r²SCAN gives Co4GaAlSn2 (Pmmm) an average nearest-neighbor distance around Sn (CN = 8) of 2.589 Å.
r²SCAN gives SnPbAuI₇ (#1) an average nearest-neighbor distance around Sn (CN = 8) of 3.441 Å.